{"compound": "Co2OS", "space_group": "P-6m2", "system": "at 5 GPa", "method": "PW91", "remark": "doubtful", "density of states within about 0.2 eV of the Fermi energy [states/eV per atom]": 0.550}
{"compound": "orthorhombic Ag3Sb", "space_group": "Pmmn, No. 59", "system": "ε_biax = +1% in the (010) plane", "method": "DFT (LDA)", "density of states within about 0.2 eV of the Fermi energy [states/eV per atom]": 0.232}
{"compound": "hexagonal NiVN2Br2", "space_group": "P-6m2, No. 187", "method": "PBE+D2", "density of states within about 0.2 eV of the Fermi energy [states/eV per atom]": 0.797, "spin polarisation of the electronic states near the Fermi level [%]": -17.83, "max. atomic spin moment ms [μ_B]": 1.247}
{"compound": "tetragonal SrGaNO2", "space_group": "P4/mmm, No. 123", "system": "keeping the SrFeNO2 lattice", "method": "DFT-PBE", "density of states within about 0.2 eV of the Fermi energy [states/eV per atom]": 0.898}
{"compound": "orthorhombic GaB3N2Sb2", "space_group": "Pmm2, No. 25", "method": "rVV10", "density of states within about 0.2 eV of the Fermi energy [states/eV per atom]": 0.117}
{"compound": "GeBiInTe4", "space_group": "I-4m2", "system": "at 4 GPa", "method": "DFT-PBEsol", "remark": "doubtful", "density of states within about 0.2 eV of the Fermi energy [states/eV per atom]": 0.279}
{"compound": "tetragonal ErCoGa5", "space_group": "P4/mmm, No. 123", "method": "DFT (r2SCAN)", "density of states within about 0.2 eV of the Fermi energy [states/eV per atom]": 0.857, "spin polarisation of the electronic states near the Fermi level [%]": -66.54, "max. atomic spin moment ms [μ_B]": 2.669}
{"compound": "tetragonal Ca2RuSnO6", "space_group": "I4/m, No. 87", "system": "keeping the Sr2RuSnO6 lattice", "method": "DFT-PBE", "density of states within about 0.2 eV of the Fermi energy [states/eV per atom]": 0.422, "spin polarisation of the electronic states near the Fermi level [%]": -99.81, "max. atomic spin moment ms [μ_B]": 1.503}
{"compound": "HfZr3CN3", "space_group": "Amm2", "method": "DFT-PBE", "density of states within about 0.2 eV of the Fermi energy [states/eV per atom]": 0.260}
{"compound": "SnSi3C2Ge2", "space_group": "Pm", "system": "at 20 GPa", "method": "GFN1-xTB (tight binding)", "density of states within about 0.2 eV of the Fermi energy [states/eV per atom]": 0.209}
{"compound": "InGa2BSb4", "space_group": "P3m1", "method": "DFT (LDA)", "remark": "doubtful", "density of states within about 0.2 eV of the Fermi energy [states/eV per atom]": 0.119}
{"compound": "tetragonal Ti2NiSi6", "space_group": "I4/mmm, No. 139", "method": "LAK", "density of states within about 0.2 eV of the Fermi energy [states/eV per atom]": 0.398}
{"compound": "NbTe2", "system": "sheet, -1.2% biaxial strain in its plane", "method": "rSCAN", "density of states within about 0.2 eV of the Fermi energy [states/eV per atom]": 0.974, "E_strain [meV per atom]": 4.242, "mean in-plane 2D stress (positive = tensile) [N/m]": -1.126}
{"compound": "tetragonal BiGaN2", "space_group": "P4/mmm, No. 123", "method": "WC", "density of states within about 0.2 eV of the Fermi energy [states/eV per atom]": 0.269, "mean magnitude of the group velocity on the Fermi surface [10⁵ m/s]": 7.627}
{"compound": "MoCoNi2", "space_group": "F-43m", "method": "DFT-PBE", "density of states within about 0.2 eV of the Fermi energy [states/eV per atom]": 1.078, "mean magnitude of the group velocity on the Fermi surface [10⁵ m/s]": 1.874, "spin polarisation of the electronic states near the Fermi level [%]": 23.90, "max. atomic spin moment ms [μ_B]": 0.650}
{"compound": "Hf2CS MAX phase", "method": "DFT-PBEsol", "remark": "doubtful", "density of states within about 0.2 eV of the Fermi energy [states/eV per atom]": 0.181}